DFT results

crystal & symmetry & case & functional & remark & result \\
\hline
amorphous gallium zinc oxide with an atomic Ga:Zn ratio of 1:5 & - & O atom (bonded to 1 Ga and 2 Zn; 3.56 Å from the defect) at interstitial H (charge +1; as a hydroxyl; nearest metals Zn at 2.4 Å, Zn at 2.6 Å, Zn at 2.6 Å, Zn at 3.0 Å and Ga at 3.0 Å) & HSE06 on r2SCAN geometries & such values missed their lab check; a learned potential made the glass & nuclear quadrupole coupling constant C_Q of ¹⁷O 5.25 MHz \\
decomposition of surface-bound AlH(CH$_{3}$)Cl to surface-bound AlHCl and CH$_{3}$ on aluminum-terminated Al$_{3}$Ti(110) & - & - & RPBE//rev-vdW-DF2 & this method puts whole depositions too far uphill & surface reaction energy ΔE, each adsorbate in its own cell 0.34 eV \\
superlattice built from repeated rutile TiO$_{2}$/HfO$_{2}$ (101) bilayers & - & 2 and 1 cation planes in turn, stress-free, space group P21/c, the ideal rutile cell's axes, single domain at 0 K and fixed strain & r2SCAN+rVV10 with PBEsol's Born charges and ε∞ & this method missed its lab check; the rutile cell can't hold a distortion that may lower it; undoped rutile TiO2 comes out much too soft & cross-plane relative permittivity ε$_{r}$ between applied fields of ±1 MV/cm 77.1; dielectric polarisation induced along the layer normal by a 1 MV cm⁻¹ field 6.74 μC cm⁻²; energy storage density at 1 MV/cm perpendicular to the layers 3.37 J/cm³ \\
the Σ31 (651)[-111] symmetric tilt grain boundary in diamond-cubic Si & - & - & r2SCAN & not checked against measurements; may depend on the cell's size & interfacial work of separation 2.80 J/m^2 \\
monoclinic HfO2 & P21/c & Al on Hf's site next to interstitial H, charge 0 & r2SCAN & such values missed their lab check & O 1s initial-state CLS (binding-energy scale, perfect-crystal reference) of one atom at a distance of 2.9 Å from the defect centre -0.02 eV; O 1s initial-state CLS (binding-energy scale, perfect-crystal reference) of one atom at a distance of 3.1 Å from the defect centre 0.04 eV; initial-state O 1s core-level binding-energy shift relative to the perfect crystal (single atom 3.2 Å from the defect center, lower value of the 2 inequivalent sites at that distance) 0.00 eV; initial-state O 1s core-level binding energy shift relative to the pristine crystal for an atom 3.2 Å from the defect center (higher value of 2 inequivalent site types at that distance) 0.08 eV; O 1s initial-state CLS (binding-energy scale, perfect-crystal reference) of one atom at a distance of 3.5 Å from the defect centre 0.09 eV; O 1s initial-state CLS (binding-energy scale, perfect-crystal reference) of one atom at a distance of 5.8 Å from the defect centre -0.18 eV \\
ScAl$_{7}$N$_{8}$ (scandium aluminum nitride) & #8 & Ni$_{Al}$ center, an ordered alloy, on the 2a site with 4 N neighbours at a mean 1.91 Å & DD-RSH-CAM & a further charge may be stable; this method missed its lab check & lowest thermodynamically stable charge state -1 e \\
Mo(110), with half a layer of O in threefold hollows (2×1) & - & inhibitor layer of butanethiol (bound by BuSH → C4H9S* + ½ H2), 1.82 nm² cell & RPBE//r2SCAN+rVV10 & r2SCAN+rVV10 missed its lab check on layers' densities and losses & incremental reaction energy per molecule from 3.3 to 3.9 molecules per nm² -0.16 eV; incremental reaction energy per molecule from 3.9 to 4.4 molecules per nm² -0.83 eV; incremental reaction energy per molecule from 4.4 to 5 molecules per nm² 1.24 eV; incremental reaction energy per molecule from 5 to 5.5 molecules per nm² 2.24 eV \\
monoclinic ZrO2(010) between TiN(001) electrodes with 5.5 more O per nm² & - & Ti atom (bonded to 5 N at 2.00 to 2.38 Å, 1 O at 2.20 Å and 1 Cl at 2.39 Å; bonded to the added Cl; in the electrode's outer plane) at Cl on O's site (2.1 Å into the monoclinic ZrO2(010) from the electrode's outer plane) in a stack & LAK ΔSCF on r2SCAN geometries & atoms' shifts narrowly missed their lab check; one small model of the interface & Ti 2p3/2 binding energy relative to the Fermi level, calibrated to one measured line 455.68 eV; Ti 2p core-level shift relative to the mean binding energy inside the defect-free electrode 0.76 eV \\
the aqueous cleavage of the Hf-N bond of Hf(NH2)3-NHHf(NH2)3 (a cluster model of a nitrogen-rich nitride of Hf) by H2O2 (keeping its O-O bond) & - & 3 further explicit waters, etchant at 1 mol/L, a path on which the metal first binds the new group & B3LYP-D4/C-PCM & this method missed its lab check; rough, as its top isn't a saddle; the metal has fewer neighbors than in many solids, so may react far more easily than its film; the metal may hold too few waters; ωB97M-V's barriers on metals are below measured ones; forms with a further bridge, which can be much lower, were left out & Gibbs free energy increase at 25 °C between the two points that define the ωB97M-V barrier 36.6 kJ mol⁻¹ \\
Sn-substituted InP (F-43m, 3.7% Sn occupancy on the In site, 7.3×10²⁰ cm⁻³) & - & periodic array of neutral dopants, at the undoped r2SCAN+rVV10 lattice & r2SCAN & the same calculation in HSE06 missed its lab check & spin-orbit correction to the optical effective mass m*$_{opt}$ in a rigid-band model of the pristine host at equal electron density 1 % \\
Cu adatom on a freestanding 2H-MoS$_{2}$ monolayer & - & - & HSE06 & such sites, shapes and spins missed their lab check & elevation of the copper atom above the sheet's outer plane of atoms with charge 0 1.30 Å; Cu Bader charge, charge state 0 0.48 e; net spin polarization N_↑ − N_↓ in the -1 charge state 0.0 μB; distance from Cu to the nearest S atom, charge state q = -1 2.29 Å; elevation of the copper atom above the sheet's outer plane of atoms with charge -1 1.38 Å \\
nickel monoaluminide & #221 & vacancy-mediated copper diffusion, on Ni's site, paired with a vacancy of Ni & r2SCAN & - & μ(Cu) at the transition state 0.0 μB; relaxation volume ΔV$_{rel}$ at the transition state 5.3 Å³; d$_{min}$(Cu-Al) at the TS 2.46 Å; d$_{min}$(Cu-Ni) at the TS 2.83 Å \\